First-principles data

According to HSE06, the (100) surface of Ba2Ag3Se2S2 in I4/mmm (9.5 Å film) has a density of states within about 0.2 eV of the Fermi level of 0.191 states/eV per atom.